DFT results

- ordered Cd0.5Hg0.5S in P3m1, trigonal, (11-20) surface plane, 6.2 Å film: PBEsol ionisation energy 5.9 eV
- ilmenite-type CdSnO3, (11-20) surface plane, 8.2 Å film: r²SCAN+D3(BJ) EA 5.4 eV